Calculated properties

Formula  Space group  Case  Theory  Remark  Result
Ca3Cu2Al7  C2/m  (100) surface, 13.5 Å film  DFT-r2SCAN  -  nearest-neighbor distance averaged over all atoms 2.688 Å; slab thickness between the outermost nuclei 11.97 Å; minimum nearest-neighbour distance 2.397 Å
In2Al3PAs4  R3m  Mg dopant on an In site (site 2 of 2), 1/8 substitution  DFT-PBEsol  -  energy of substitution -0.16 eV
NiAs-type titanium monosulphide  -  Cr dopant on a Ti site, 1/18 substitution  r2SCAN+rVV10  doubtful: the cells may be in different spin or electronic states, so their differences needn't come from the stated change  energy of substitution 1.75 eV
HgAl2Po4  I-4  Te substituting for Po, 1 in 20  DFT-HSE06  doubtful: it includes the strain energy of another functional's geometry  energy of substitution -0.33 eV
Pb4Sn2S3Se3  P1  Ga dopant on a Pb site (site 4 of 4), 1/8 substitution  DFT (LDA)  -  calculated HOMO-LUMO energy gap ΔEHL 0.000 eV
Rh3Cu7  C2/m  -  HSEsol  -  density of states N(E) averaged over approximately EF ± 0.2 eV 0.515 states/eV per atom
TaPdNiTe3  P2_1/m  two-dimensional (2D) nanosheet, layer number N = 1  HSE06+D3(BJ)  -  electron work function 4.79 eV
In5Ga2P2As5  Cm  S dopant on a P site (next to 1 Ga and 3 In), 1/6 substitution  DFT-r2SCAN  -  energy of substitution 0.05 eV